Q: What does ωB97M-V//ωB97X-D3(BJ) give for gaseous Fe(OH)2 (name: dihydroxoiron)?
A: The proportion of Fe 4s character in the extra electron's orbital in the optimised anion structure is 55 %, the proportion of Fe 3d character in the extra electron's orbital in the optimised anion structure is 37 %, the contribution from outside the free atoms' occupied shells to the extra electron's orbital in the optimised anion is 6 % and the rms radius of the anion orbital holding the extra electron after geometry relaxation is 1.9 Å.